Computed values

| formula | system | functional | remark | aluminum partial atomic charge (IAO scheme, ground state) [e] |
|---|---|---|---|---|
| Si3N4/Al0.25Ga0.75N structure with polar interfaces | Al atom (bonded to 4 N at 1.89 to 1.91 Å; 5.8 Å into the Al0.25Ga0.75N from the interface at the metal face (0001) of Al0.25Ga0.75N) in a stack | hybrid DFT (HSE06) | one small model of the interface | 1.08 |